compound; symmetry; case; functional; result
4H-SiC; P6_3mc; interstitial Rh atom (Rh_i), 4H polytype, charge 0, spin 1/2, about C1 symmetry, nucleus: C with 4 Si at 1.81 to 2.03 Å and 1 Rh at 2.18 Å, 3.34 Å from the atom with the most spin; HSE06; "A_iso(¹³C) 2.44 MHz; ¹³C anisotropic hyperfine parameter b (A∥ = a + 2b) 3.70 MHz; Voronoi spin population of the atom 0.035 electrons; l = 0 projected spin population in the atom's PAW sphere 0.001 electrons; p-projected spin magnetization within the atom's PAW sphere 0.018 electrons"
C; Fd-3m; O on C's site next to Sn on C's site, charge +1, spin 1/2, about Cs symmetry, nucleus: C with 4 C at 1.53 to 1.55 Å, 2.32 Å from the atom with the most spin, mean of 2 alike; PBEsol on HSE06 geometries; "A_iso(¹³C) 33.9 MHz; ¹³C anisotropic hyperfine parameter b (A∥ = a + 2b) 5.32 MHz; Voronoi spin population of the atom 0.043 electrons"